Computed values

Formula & Symmetry & Functional & Remark & E_form [eV per atom] \\
\hline
BaGaH₅ & P2₁, No. 4 & rVV10 & doubtful: it includes the strain energy of another functional's geometry & -0.3 \\
V₂MoRe & F4̄3m, No. 216 & vdW-DF-cx & doubtful: it includes the strain energy of another functional's geometry & -0.2 \\